Computed values

Within PBEsol ΔSCF on r2SCAN geometries, the zinc–silicon complex (ZnGa–SiGa) in GaN (charge 0, atom: N with 1 Si at 1.74 Å, 2 Ga at 1.96 to 1.97 Å and 1 Zn at 2.10 Å, 1.7 Å from the defect) (remark: such values missed their lab check) is found to have a N 1s BE shift vs. pristine crystal of 0.03 eV. An N atom (in C9H17N2Zr; bonded to 2 C and Zr, and to Ti of the surface) of reacted ZrCp(NMe2)3 (split into C9H17N2Zr (on Si and Ti) and C2H6N (on Ti)) on pristine C54 TiSi<sub>2</sub>(001) (coverage = 0.64/nm2) was studied in RPBE ΔSCF on r2SCAN+rVV10 geometries (remark: not checked against measurements; the thin slab distorts; the surface is metastable, as it has a lower form; other products may be lower), where its core-level N 1s binding-energy shift (relative to N bonded to 2 C and Zr in gaseous ZrCp(NMe2)3, a mean over 3 such atoms, after adding the adsorbate-free surface's work function) equals -0.71 eV. An N atom (bonded to C and Mo; accepting an H bond from O; one of 2 alike) of intact adsorbed Mo(NtBu)2(NMe2)2 on a-Al<sub>2</sub>O<sub>3</sub> (7.2 OH/nm²) (coverage = 0.45/nm2) was studied in HSE06 ΔSCF on r2SCAN+rVV10 geometries (remark: not checked against measurements; one small patch, and a learned potential made the glass; the surface is metastable, as it has a lower form; at best metastable, as a reacted form is lower; a bond of the surface opens), where its core-level N 1s binding-energy shift (relative to N bonded to C and Mo in gaseous Mo(NtBu)2(NMe2)2) equals 0.77 eV. An N atom (in C6H19N3OTa; bonded to 2 C and Ta) of the adsorbed product of the step O-Ta(NMe2)4* + H2O → O-Ta(NMe2)3(OH)* + HNMe2 (earlier: Ta(NMe2)5 binds at O-H and loses NMe2 as HNMe2) on hydroxylated h-La<sub>2</sub>O<sub>3</sub>(0001) with 10.0 OH nm⁻² (coverage = 0.83/nm2) was studied in r2SCAN ΔSCF on r2SCAN+rVV10 geometries (remark: not checked against measurements; one of several forms of this termination; the surface is metastable, as it has a lower form; the product may have lower forms; a little less sure, as it converged slowly), where its core-level N 1s binding-energy shift relative to N bonded to 2 C and Ta in gaseous Ta(NMe2)5, a mean over 5 such atoms equals -2.01 eV and its ΔE<sub>FS</sub>(N 1s) relative to N bonded to 2 C and Ta in gaseous Ta(NMe2)5, mean over 5 such atoms equals -0.75 eV. Within r2SCAN ΔSCF on r2SCAN+rVV10 geometries, an N atom (in a molecule with no bond to the surface; bonded to 2 C and Hf; accepting an H bond from O; one of 4 alike) of intact adsorbed Hf(NEt2)4 on α-cristobalite SiO2(101) with 4.9 single silanols per nm² (coverage 0.61 per nm²) (remark: not checked against measurements; at best metastable, as a reacted form is lower) is found to have a ΔBE N 1s vs. TDEAH(g), N bonded to 2 C and Hf of 0.29 eV. An N atom (bonded to 3 Ga at 1.83 to 1.85 Å; 2.2 Å from the defect's centre; 1.3 Å into the GaN from the interface at the Ga face (0001) of GaN) at a Ga vacancy (charge -3; 3.4 Å into the GaN from the interface at the Ga face (0001) of GaN) in a stack of Al<sub>2</sub>O<sub>3</sub>/GaN(0001) stack was studied in HSE06 ΔSCF (remark: atoms' shifts narrowly missed their lab check; one small model of the interface; the glass has partly ordered; includes a wider rearrangement of the stack), where its N 1s XPS chemical shift relative to the average binding energy inside defect-free GaN equals -2.30 eV. An N atom (bonded to 1 H at 1.03 Å and 3 Si at 1.83 to 1.90 Å; bonded to the added H; 0.8 Å into the 4H-SiC from the interface) at interstitial H (charge +1; at the interface) in a stack of SiO<sub>2</sub>/4H-SiC(11-20) system with nitrogen incorporation was studied in PBEsol ΔSCF on HSE06 geometries (remark: atoms' shifts narrowly missed their lab check; one small model of the interface), where its ΔE<sub>B</sub>(N 1s) relative to the same atom in the defect-free system equals 2.69 eV, its N 1s binding-energy shift excluding final-state screening, vs. the same atom with no defect equals 2.47 eV and its N 1s ΔBE, final-state part (with defect minus without, same atom) equals 0.22 eV. An N atom (in C12H33HfN4; bonded to H, 2 C and Hf) of reacted Hf(NEtMe)4 (turned into C12H33HfN4 (with H from the slab, on Ga and O)) on amorphous InGaZnO4 with 6.9 OH per nm² (coverage 0.43 per nm²) was studied in HSE06 ΔSCF on r2SCAN+rVV10 geometries (remark: not checked against measurements; one small patch, and a learned potential made the glass; the surface is metastable, as it has a lower form; other products may be lower), where its N 1s core-level shift relative to N bonded to 2 C and one Hf in gas-phase Hf(NEtMe)4 equals 1.70 eV. Within PBEsol ΔSCF on HSE06 geometries, an N atom (bonded to 3 Si at 1.66 to 1.85 Å; 1.7 Å from the defect's centre; 3.6 Å into the amorphous Si3N4 from the interface at the N face (000-1) of Al0.25Ga0.75N) at a Si dangling bond (backed by three N) (charge +1; 4.9 Å into the amorphous Si3N4 from the interface at the N face (000-1) of Al0.25Ga0.75N) in a stack of Si3N4 on the polar faces of Al0.25Ga0.75N (remark: atoms' shifts narrowly missed their lab check; one small model of the interface) is found to have a ΔE<sub>B</sub>(N 1s) relative to the same atom in the defect-free system of 1.05 eV, a N 1s binding-energy shift excluding final-state screening, vs. the same atom with no defect of 1.16 eV and a N 1s ΔBE, final-state part (with defect minus without, same atom) of -0.11 eV. An N atom (bonded to 3 Si at 1.72 to 1.77 Å; 3.8 Å from the defect's centre; 1.7 Å into the amorphous Si4O5N2 from the interface) at a Si dangling bond (backed by three Si, a model of the Pb1 centre) with added O (charge +1; 0.5 Å into the Si from the interface) in a stack of Si<sub>4</sub>O<sub>5</sub>N<sub>2</sub>-on-silicon system with (001) substrate orientation was studied in PBEsol ΔSCF on HSE06 geometries (remark: atoms' shifts narrowly missed their lab check; one small model of the interface), where its ΔE<sub>B</sub>(N 1s) relative to the same atom in the defect-free system equals 0.69 eV, its N 1s binding-energy shift excluding final-state screening, vs. the same atom with no defect equals 0.97 eV and its N 1s ΔBE, final-state part (with defect minus without, same atom) equals -0.28 eV. Within HSE06 ΔSCF on r2SCAN+rVV10 geometries, an N atom (in C2H6N; bonded to 2 C, and to Si of the surface) of reacted Ti(NMe2)4 (split into C6H18FN3Ti (with F from the slab, with no bond to the surface) and C2H6N (on Si)) on Si(100)-(2×1), with one F on each dimer atom (coverage 0.85 per nm²) (remark: not checked against measurements; other products may be lower) is found to have a N 1s core-level shift with respect to N bound to 2 C and Ti in gaseous Ti(NMe2)4 of 1.37 eV. An N atom (bonded to 1 N at 1.34 Å and 3 Ti at 2.03 to 2.08 Å; 2.5 Å from the defect's centre; 0.4 Å into the electrode from the electrode's outer plane) at interstitial F (2.4 Å into the electrode from the electrode's outer plane) in a stack of TiN(001)/m-ZrO<sub>2</sub>(010)/TiN(001) (+5.5 O/nm²) was studied in LAK ΔSCF on r2SCAN geometries (remark: atoms' shifts narrowly missed their lab check; one small model of the interface; includes a wider rearrangement of the stack; atoms move off their sites), where its ΔE<sub>B</sub>(N 1s) relative to the same atom in the defect-free system equals 0.77 eV. Within r2SCAN ΔSCF on r2SCAN+rVV10 geometries, an N atom (bonded to 2 C and Hf; one of 3 alike) of intact adsorbed Hf(NMe2)4 on AlN(10-10), with one F on each top Al and one H on each top N (coverage = 1.08/nm2) (remark: not checked against measurements) is found to have a N 1s binding energy shift relative to N bonded to 2 C and one Hf in gas-phase TDMAH of 0.63 eV, an initial-state (IS) shift of the N 1s core-electron binding energy from that of N attached to 2 C and Hf in gaseous Hf[N(CH₃)₂]₄ of 1.44 eV and a ΔBE_final-state(N 1s) vs. N bonded to 2 C and Hf in Hf(NMe2)4(g) of -0.81 eV. Within HSE06 ΔSCF on r2SCAN+rVV10 geometries, an N atom (bonded to N and C, and to Zr of the surface) of intact adsorbed benzotriazole on bare monoclinic ZrO2(-111) (coverage 0.75 per nm²) (remark: not checked against measurements; less sure, as electrons probably drifted into a level that the hole pulls down) is found to have a core-level N 1s binding-energy shift (relative to N bonded to N and C in gaseous benzotriazole) of 0.71 eV. Within r2SCAN ΔSCF on HSE06 geometries, an N atom (bonded to 1 H at 1.02 Å and 2 Si at 1.69 to 1.72 Å; 2.8 Å from the defect's centre; 2.8 Å into the amorphous Si3N4 from the interface at the Ga face (0001) of GaN) at an N dangling bond (backed by two Si and one Ga) (charge -1; 1.1 Å into the amorphous Si3N4 from the interface at the Ga face (0001) of GaN) in a stack of Si3N4 on the polar faces of GaN (remark: atoms' shifts narrowly missed their lab check; one small model of the interface; includes this model's interface dipole) is found to have a N 1s XPS chemical shift relative to the average binding energy inside defect-free GaN of -0.24 eV. Within PBEsol ΔSCF on r2SCAN+rVV10 geometries, an N atom (in C3H9HfNO; bonded to 2 C and Hf) of the adsorbed product of the step (O)2Hf(NEtMe)2* + H2O → (O)2Hf(NEtMe)(OH)* + HNEtMe (earlier: Hf(NEtMe)4 binds at O-H and loses NEtMe as HNEtMe, then the grafted group loses NEtMe as HNEtMe to another O-H) on hydroxylated monoclinic HfO2(-111), with 2.3 terminal OH and 2.3 bridging OH per nm² (coverage 0.76 per nm²) (remark: not checked against measurements; the product may have lower forms) is found to have a N 1s core-level shift relative to N bonded to 2 C and one Hf in gas-phase Hf(NEtMe)4 of -0.09 eV. An N atom (bonded to 2 C and Ta; one of 2 alike) of intact adsorbed Ta(NMe2)5 on bare Ru(0001) (coverage 0.99 per nm²) was studied in RPBE ΔSCF on r2SCAN+rVV10 geometries (remark: not checked against measurements; at best metastable, as a reacted form is lower; the hole is probably overscreened in this small cell; a charge-transfer final state, so the main line may lie higher), where its core-level N 1s binding-energy shift (relative to N bonded to 2 C and Ta in gaseous Ta(NMe2)5, a mean over 5 such atoms, after adding the adsorbate-free surface's work function) equals -0.15 eV. Within HSE06 ΔSCF, an N atom (bonded to 3 Si at 1.74 to 1.79 Å; 2.7 Å from the defect's centre; 0.4 Å into the Si from the interface) at an N vacancy with added 2 F (charge 0; spin moment 1 μB; at the interface) in a stack of Si<sub>3</sub>N<sub>4</sub>-on-silicon system with (001) substrate orientation (remark: atoms' shifts narrowly missed their lab check; one small model of the interface; the mean of any spin-split line; includes this model's interface dipole) is found to have a N 1s core-level shift with respect to the mean binding energy in the interior of a-Si<sub>3</sub>N<sub>4</sub> without the defect of -0.29 eV. An N atom (bonded to 3 Si at 1.72 to 1.76 Å; 2.7 Å from the defect's centre; 0.3 Å into the amorphous SiO2 from the interface) at a regular Si-Si bond with added NH (charge 0; 0.8 Å into the Si from the interface) in a stack of nitrided SiO<sub>2</sub> on (001) silicon was studied in PBEsol ΔSCF on HSE06 geometries (remark: atoms' shifts narrowly missed their lab check; one small model of the interface), where its ΔE<sub>B</sub>(N 1s) relative to the same atom in the defect-free system equals -0.09 eV, its N 1s binding-energy shift excluding final-state screening, vs. the same atom with no defect equals -0.19 eV and its N 1s ΔBE, final-state part (with defect minus without, same atom) equals 0.10 eV. An N atom (bonded to 2 H and C, and to Al of the surface) of intact adsorbed EtNH2 on clean (110)-oriented NiAl surface (coverage = 1.08/nm2) was studied in r2SCAN ΔSCF on r2SCAN+rVV10 geometries (remark: not checked against measurements), where its core-level N 1s binding-energy shift (relative to N bonded to 2 H and C in gaseous EtNH2, after adding the adsorbate-free surface's work function) equals 0.21 eV, its initial-state part of the N 1s shift (relative to N bonded to 2 H and C in gaseous EtNH2, after adding the adsorbate-free surface's work function) equals 3.05 eV and its final-state (screening) part of the N 1s shift (relative to N bonded to 2 H and C in gaseous EtNH2, after adding the adsorbate-free surface's work function) equals -2.84 eV. Within r2SCAN ΔSCF on HSE06 geometries, an N atom (bonded to 1 N at 1.45 Å and 2 Si at 1.69 to 1.73 Å; 2.6 Å from the defect's centre; 5.2 Å into the amorphous Si3N4 from the interface) at interstitial O (charge 0; 2.9 Å into the amorphous Si3N4 from the interface) in a stack of SiO<sub>2</sub>-on-Si<sub>3</sub>N<sub>4</sub> structure (remark: atoms' shifts narrowly missed their lab check; one small model of the interface; atoms move off their sites) is found to have a ΔE<sub>B</sub>(N 1s) relative to the same atom in the defect-free system of 1.27 eV. An N atom (in C6H18N3Zr; bonded to 2 C and Zr, and to Ti of the surface; one of 2 alike) of the adsorbed product of the step Zr(NMe2)4 → Zr(NMe2)3* + NMe2* on clean (100)-oriented TiN surface (coverage = 0.86/nm2) was studied in RPBE ΔSCF on r2SCAN+rVV10 geometries (remark: not checked against measurements; the program warned about the relaxation's electronic state; the product may have lower forms; the hole is probably overscreened in this small cell), where its N 1s XPS chemical shift vs. N bonded to 2 C and Zr in gas-phase Zr[N(CH3)2]4 (adsorbate-free surface work function added) equals -1.10 eV. An N atom (in C4H13N2OSn; bonded to 2 C and Sn; accepting an H bond from O) of the adsorbed product of the step O-Sn(NMe2)3* + H2O → O-Sn(NMe2)2(OH)* + HNMe2 (earlier: Sn(NMe2)4 binds at O-H and loses NMe2 as HNMe2) on surface-hydroxylated bixbyite-structured In<sub>2</sub>O<sub>3</sub>(111) bearing 3.4 bridge-bonded OH per nm² (coverage = 0.56/nm2) was studied in PBEsol ΔSCF on r2SCAN+rVV10 geometries (remark: not checked against measurements; the product may have lower forms), where its N 1s core-level shift relative to N bonded to 2 C and Sn in gas-phase Sn(NMe2)4 equals -0.67 eV. The nitrogen–fluorine complex (NO–FO) in MgO (charge 0, atom: N with 6 Mg at 2.04 to 2.08 Å, part of the defect) was studied in r2SCAN ΔSCF (remark: such values missed their lab check), where its N 1s core-level binding energy shift relative to substitutional N on the O site in charge state -1 equals 0.57 eV, its N 1s BE shift due to initial-state effects, relative to the N-on-O defect at q = -1 equals 0.59 eV and its core-hole screening contribution to the N 1s binding-energy shift with respect to substitutional N_O with charge -1 equals -0.02 eV. An N atom (bonded to 2 C and Si) of intact adsorbed SiH3(NiPr2) on clean Ge(100)-p(2×2) with buckled dimers (coverage = 0.78/nm2) was studied in r2SCAN ΔSCF on r2SCAN+rVV10 geometries (remark: not checked against measurements), where its shift in N 1s binding energy from that of N bonded to 2 C and Si in SiH<sub>3</sub>(NiPr<sub>2</sub>) vapor equals -0.21 eV, its initial-state part of the N 1s binding-energy shift relative to N bonded to 2 C and Si in gas-phase SiH<sub>3</sub>(NiPr<sub>2</sub>) equals 1.49 eV and its N 1s CLS final-state contribution (ref. N bonded to 2 C and Si, gaseous SiH<sub>3</sub>(NiPr<sub>2</sub>)) equals -1.70 eV. Within PBEsol ΔSCF on r2SCAN+rVV10 geometries, an N atom (in C6H16N, which has no bond to the surface; bonded to H and 3 C; donating an H bond to O) of reacted NEt3 (turned into C6H16N (with H from the slab, with no bond to the surface)) on hydroxylated anatase TiO<sub>2</sub> (001) facet with 4.7 singly coordinated OH groups per nm² (coverage = 0.78/nm2) (remark: not checked against measurements; the real surface's full reconstruction is left out; other products may be lower) is found to have a core-level N 1s binding-energy shift (relative to N bonded to 3 C in gaseous NEt3) of 2.92 eV. An N atom (bonded to 2 C and Hf; one of 4 alike) of intact adsorbed Hf(NMe2)4 on β-Si<sub>3</sub>N<sub>4</sub> (10-10) facet functionalized with NH<sub>2</sub> at 4.5/nm² and NH at 4.5/nm² (coverage = 0.76/nm2) was studied in HSE06 ΔSCF on r2SCAN+rVV10 geometries (remark: not checked against measurements), where its N 1s binding energy shift relative to N bonded to 2 C and one Hf in gas-phase TDMAH equals -2.14 eV. An N atom (bonded to 2 C and Zr, and to Si of the surface; one of 3 alike) of intact adsorbed ZrCp(NMe2)3 on bare CoSi2(111), ending in a Si-Co-Si trilayer (coverage 0.91 per nm²) was studied in PBEsol ΔSCF on r2SCAN+rVV10 geometries (remark: not checked against measurements; partly dissociated, with a bond stretched by over 18%), where its core-level N 1s binding-energy shift (relative to N bonded to 2 C and Zr in gaseous ZrCp(NMe2)3, a mean over 3 such atoms, after adding the adsorbate-free surface's work function) equals 1.24 eV.